Computed values

Within HSE06, ordered Hg0.5Zn0.5Se (P-4m2) (P = 4.5 GPa) is found to have a calculated band gap of 1.1 eV.
Within HSE06, CuCdBa2 (R3m) is found to have a calculated band gap of 0.0 eV.
ZnCu3W2 (P4/mmm) was studied in HSE06, where its calculated band gap equals 0.0 eV.
Na2RbSbO4 (I-42m) (+3% (001) biaxial strain, out-of-plane dimension fixed) was studied in HSE06, where its calculated band gap equals 4.3 eV.
Within HISS, ordered ZnSn0.5Si0.5As2 (I-42m) is found to have a calculated band gap of 1.1 eV.
Y2H2O2SeS (Pm) was studied in HSE06, where its calculated band gap equals 3.6 eV.
GaNiIr2 (P4/mmm) was studied in HSE06, where its calculated band gap equals 0.0 eV.
Within vdW-DF-C09, Sc2SiS (R-3m) is found to have a calculated band gap of 0.0 eV.